## D03 Fe$_{3}$Ni
WC results
remark: doubtful: the cell and its end members may not have kept one structure
ΔH$_{mix}$ from the Im$\bar{3}$m end members Fe and Ni: 4.419 meV per atom